When C8H16Cl2S2Se (space group C2/c, no. 15) is calculated with HSE06, the calculated minimum vertical gap between the valence and conduction bands is 3.34 eV and the calculated electronic band gap E_g with SOC included is 3.33 eV.

We ran r²SCAN on Ba2SrCaAu (space group P4/mmm, no. 123) and found that its unscreened Drude plasma frequency ħω_p is 2.57 eV, its minimum Drude plasma frequency over polarization directions is 2.47 eV, its energy of the lowest plasmon mode is 3.75 eV, its optical transparency window width ΔE above the plasmon is 0.11 eV, its −ε_1/ε_2 at 633 nm is 1.9 and its absorptance averaged over the solar spectrum in the opaque limit is 34 %.